DFT results

Formula, Case, Functional, Remark, Result
adsorbed NH2NH on Mo(110), -, rev-vdW-DF2, this method missed its lab check, "formation energy (reference species: NH3(g), H2(g)) -0.38 eV"
cyclo[CH2CH2CH2CHCHCH](ads) on Ru(10-11), -, rev-vdW-DF2, this method missed its lab check, "formation energy (reference species: CH4(g), H2(g)) 3.65 eV"
one added water molecule (whole or as two hydroxyls) in amorphous InGaZnO4 of low density (4.75 g/cm³), "mean over sites beside voids, Fermi level at the conduction band minimum, against water vapour", DD-PBE0, "a learned potential made the glass; not checked against measurements, and a related check on crystals missed; without dispersion", "formation energy (charge 0, as two hydroxyls) -1.50 eV; formation energy (charge 0, as a whole molecule) -1.01 eV"
adsorbed CF2C(O)O on Rh(211), -, optB88-vdW//rev-vdW-DF2, the same calculation in rev-vdW-DF2 missed its lab check, "formation energy with H2O(g), CH4(g), HF(g) and H2(g) as reference species 3.25 eV"